First-principles data

With PBE, we obtain for tetragonal magnesium chromium oxide (Mg4Cr3O13) [I-42m] a volumetric mass density of 2.35 g/cm3, a signed distance to the hull of all other phases (positive above) of 87 meV per atom and a cohesive energy per atom of 5.07 eV per atom.
With r²SCAN, we obtain for monoclinic Eu2SiO4 [P2_1/m] a volumetric mass density of 6.44 g/cm3 and a cohesive energy per atom of 6.07 eV per atom. Experimentally, Eu2SiO4 (monoclinic, P21/c) has a density of 6.67 g/cm³ (single crystal, 293 K).
With PBE, we obtain for KIrS2 [P-3m1] a volumetric mass density of 5.91 g/cm3, a signed distance to the hull of all other phases (positive above) of 9 meV per atom and a cohesive energy per atom of 4.29 eV per atom.
Calculations on monoclinic RbIn2SbO6 [C2/m] with r²SCAN yield a volumetric mass density of 4.85 g/cm3, a signed distance to the hull of all other phases (positive above) of 30 meV per atom and a cohesive energy per atom of 4.28 eV per atom.
Calculations on NiI2Br2 [C2/m] with r2SCAN+rVV10 yield a volumetric mass density of 5.50 g/cm3, a signed distance to the hull of all other phases (positive above) of 102 meV per atom and a cohesive energy per atom of 2.47 eV per atom.
Calculations on monoclinic copper iron sulfide (CuFeS4) [P2_1/c] with r²SCAN yield a volumetric mass density of 4.70 g/cm3, a signed distance to the hull of all other phases (positive above) of 40 meV per atom, a cohesive energy per atom of 3.72 eV per atom and a DOS(EF) of 0.32 per eV per atom.
With r2SCAN+D4, we obtain for B2H5Cl [P21] a volumetric mass density of 1.01 g/cm3.
With r2SCAN+rVV10, we obtain for tetragonal zinc beryllium fluoride (ZnBeF4) [I4_1/a] a volumetric mass density of 4.51 g/cm3, a signed distance to the hull of all other phases (positive above) of 58 meV per atom and a cohesive energy per atom of 4.53 eV per atom.